Formula & Space group & Theory & Density by the RPA [g/cm³] & expt. \\
\hline
IrCo2B & Cmcm & derived from the RPA on the volume (on r²SCAN's orbitals) & 12.75 & - \\
InBiO3 & C2/c & derived from the RPA on the volume (on r²SCAN's orbitals) & 8.53 & - \\
Th3IrH4O4 & P4/mbm & derived from the RPA on the volume (on r²SCAN's orbitals) & 10.57 & - \\
InLa3O6 & R3 & derived from the RPA on the volume (on r²SCAN's orbitals) & 6.47 & - \\
CoFe4V & P4/mmm & derived from the RPA on the volume (on r²SCAN's orbitals) & 7.70 & - \\
CrPtO4 & I4_1md & derived from the RPA on the volume (on r²SCAN's orbitals) & 8.39 & - \\
andalusite-type Al2GeO5 & - & derived from the RPA on the volume (on r²SCAN's orbitals) & 3.77 & - \\
CaCo2AlSi2 & Pmm2 & derived from the RPA on the volume (on r²SCAN's orbitals) & 4.32 & - \\
Na2Mg(SO3)2·2H2O & P-1 & derived from the RPA on the volume (on PBEsol's orbitals) & 2.27 & - \\
AlPt3O2 & P-3m1 & derived from the RPA on the volume (on r²SCAN's orbitals) & 14.69 & - \\
YCuSe2 & P3m1 & derived from the RPA on the volume (on r²SCAN's orbitals) & 5.71 & YCuSe2 (trigonal, P-3): density 5.57 g/cm³ (X-ray) \\
Ir15Nb2Ta3 & R-3m & derived from the RPA on the volume (on r²SCAN's orbitals) & 20.26 & - \\
Mg4Si2O7(OH)2·H2O & Imm2 & derived from the RPA on the volume (on r²SCAN's orbitals) & 2.27 & - \\
Bi2TeO6 & Cmce & derived from the RPA on the volume (on r²SCAN's orbitals) & 8.92 & - \\
B20 NiSi & P2_13 & derived from the RPA on the volume (on r²SCAN's orbitals) & 6.31 & NiSi (Pnma): density 5.927 g/cm³ (X-ray) \\
ScSi & Cmcm & derived from the RPA on the volume (on r²SCAN's orbitals) & 3.21 & ScSi (CrB type, Cmcm): density 3.36 g/cm³ \\
AuYBaSe3 & P2_1/m & derived from the RPA on the volume (on r²SCAN's orbitals) & 6.67 & - \\